First-principles data

1. orthorhombic LaYIr2Al in Imm2: r²SCAN 5d-projected local density of states at the Fermi level per eV per lanthanum atom 0.44, 4f-projected local density of states at the Fermi level per eV per lanthanum atom 0.052, 4d-projected local density of states at the Fermi level per eV per yttrium atom 0.52, 5d-projected local density of states at the Fermi level per eV per iridium atom 0.27, 3p-projected local density of states at the Fermi level per eV per aluminum atom 0.36
2. Sc2Mn2Ni15 in R-3m: r²SCAN 3d-projected local density of states at the Fermi level per eV per scandium atom 0.41, 3d-projected local density of states at the Fermi level per eV per manganese atom 0.33, 3d-projected local density of states at the Fermi level per eV per nickel atom 0.87
3. orthorhombic VNiPt in Pmmn: r²SCAN 3d-projected local density of states at the Fermi level per eV per vanadium atom 1.09, 3d-projected local density of states at the Fermi level per eV per nickel atom 0.51, 5d-projected local density of states at the Fermi level per eV per platinum atom 0.28
4. Sr2ScAu4Ga3 in P-4m2: r²SCAN 4d-projected local density of states at the Fermi level per eV per strontium atom 0.45, 3d-projected local density of states at the Fermi level per eV per scandium atom 0.84, 5d-projected local density of states at the Fermi level per eV per gold atom 0.088, 4s-projected local density of states at the Fermi level per eV per gallium atom 0.047, 4p-projected local density of states at the Fermi level per eV per gallium atom 0.55
5. Ti2PdC in Cmcm: r²SCAN 3d-projected local density of states at the Fermi level per eV per titanium atom 1.02, 4d-projected local density of states at the Fermi level per eV per palladium atom 0.24, 2p-projected local density of states at the Fermi level per eV per carbon atom 0.080
6. monoclinic Ti8V2Fe in C2/m: r²SCAN 3d-projected local density of states at the Fermi level per eV per titanium atom 0.61, 3d-projected local density of states at the Fermi level per eV per vanadium atom 0.47, 3d-projected local density of states at the Fermi level per eV per iron atom 0.38
7. tetragonal Cr5GeB2 in I4/mcm: r²SCAN 3d-projected local density of states at the Fermi level per eV per chromium atom 0.40, 4s-projected local density of states at the Fermi level per eV per germanium atom 0.016, 4p-projected local density of states at the Fermi level per eV per germanium atom 0.082, 2p-projected local density of states at the Fermi level per eV per boron atom 0.034
8. tetragonal vanadium-gallium in P4/mmm: r²SCAN 3d-projected local density of states at the Fermi level per eV per vanadium atom 0.65, 4s-projected local density of states at the Fermi level per eV per gallium atom 0.003, 4p-projected local density of states at the Fermi level per eV per gallium atom 0.075
9. orthorhombic LaGaN in Cmcm: r²SCAN 5d-projected local density of states at the Fermi level per eV per lanthanum atom 0.31, 4f-projected local density of states at the Fermi level per eV per lanthanum atom 0.072, 4s-projected local density of states at the Fermi level per eV per gallium atom 0.011, 4p-projected local density of states at the Fermi level per eV per gallium atom 0.22, 2p-projected local density of states at the Fermi level per eV per nitrogen atom 0.052
10. tetragonal La5Ir2Au in I4/mcm: r²SCAN 5d-projected local density of states at the Fermi level per eV per lanthanum atom 1.25, 4f-projected local density of states at the Fermi level per eV per lanthanum atom 0.13, 5d-projected local density of states at the Fermi level per eV per iridium atom 0.26, 5d-projected local density of states at the Fermi level per eV per gold atom 0.072
11. tetragonal V2Co9Ga in P4/mmm: r²SCAN 3d-projected local density of states at the Fermi level per eV per vanadium atom 0.30, 3d-projected local density of states at the Fermi level per eV per cobalt atom 0.82, 4s-projected local density of states at the Fermi level per eV per gallium atom 0.021, 4p-projected local density of states at the Fermi level per eV per gallium atom 0.21
12. tetragonal PtCuAl4 in P4/mmm: r²SCAN 5d-projected local density of states at the Fermi level per eV per platinum atom 0.16, 3d-projected local density of states at the Fermi level per eV per copper atom 0.067, 3p-projected local density of states at the Fermi level per eV per aluminum atom 0.37
13. hexagonal SmMg2Cu9 in P6_3/mmc: r²SCAN 5d-projected local density of states at the Fermi level per eV per samarium atom 0.92, 3d-projected local density of states at the Fermi level per eV per copper atom 0.098
14. cubic MoMnRuAl in F-43m: r²SCAN 4d-projected local density of states at the Fermi level per eV per molybdenum atom 0.70, 3d-projected local density of states at the Fermi level per eV per manganese atom 0.61, 4d-projected local density of states at the Fermi level per eV per ruthenium atom 0.56, 3p-projected local density of states at the Fermi level per eV per aluminum atom 0.18
15. rhombohedral Y2Co15Ni2 in R-3m: r²SCAN 4d-projected local density of states at the Fermi level per eV per yttrium atom 0.43, 3d-projected local density of states at the Fermi level per eV per cobalt atom 0.80, 3d-projected local density of states at the Fermi level per eV per nickel atom 0.71
16. tetragonal NaHg6Tl in P4/mmm: r²SCAN 5d-projected local density of states at the Fermi level per eV per mercury atom 0.007, 6s-projected local density of states at the Fermi level per eV per thallium atom 0.008, 6p-projected local density of states at the Fermi level per eV per thallium atom 0.71